Calculations on LiBeN2H5F4 in Pna21 with r2SCAN with spin–orbit coupling yield a valence spin splitting of 0.00 meV and a conduction spin splitting of 0.00 meV. With r2SCAN with spin–orbit coupling, we obtain for BaTa2O3(PO4)2 in R-3m a valence spin splitting of 0.00 meV, a valence spin splitting coefficient α of 0.00 eV Å, a conduction split off energy of 0.44 eV, a conduction spin splitting of 0.00 meV and a conduction spin splitting coefficient α of 0.00 eV Å. With r2SCAN with spin–orbit coupling, we obtain for BiZnF5 in C2/c a valence spin splitting of 0.00 meV, a valence spin splitting coefficient α of 0.00 eV Å, a conduction spin splitting of 0.00 meV and a conduction spin splitting coefficient α of 0.00 eV Å. Calculations on Rb3Mg2I2Br5 in I4/mmm with r2SCAN with spin–orbit coupling yield a valence spin splitting of 0.00 meV, a valence spin splitting coefficient α of 0.00 eV Å, a conduction spin splitting of 0.00 meV and a conduction spin splitting coefficient α of 0.00 eV Å. Calculations on Ba3Ca3Cr2N8 in P212121 with r2SCAN with spin–orbit coupling yield a valence spin splitting of 9 meV, a valence spin splitting coefficient α of 0.09 eV Å and a conduction spin splitting of 3 meV. Calculations on C16H13IN2S in P-1 with r2SCAN with spin–orbit coupling yield a valence spin splitting of 0.00 meV, a valence spin splitting coefficient α of 0.00 eV Å, a conduction spin splitting of 0.00 meV and a conduction spin splitting coefficient α of 0.00 eV Å. With r2SCAN with spin–orbit coupling, we obtain for C4H18CaCl2O8 in C2/c a valence spin splitting of 0.00 meV, a valence spin splitting coefficient α of 0.00 eV Å, a conduction spin splitting of 0.00 meV and a conduction spin splitting coefficient α of 0.00 eV Å. Calculations on CsKAuSb in P21/m with r2SCAN with spin–orbit coupling yield a valence spin splitting of 0.00 meV, a valence spin splitting coefficient α of 0.00 eV Å, a conduction spin splitting of 0.00 meV and a conduction spin splitting coefficient α of 0.00 eV Å.